Calculated properties

Si: silicon with 3 B, 1 N and 1 H added, and 3 Si removed, in charge state −2, structure 94d7e6
functional: r2SCAN meta-GGA
E − E_start: -1.69 eV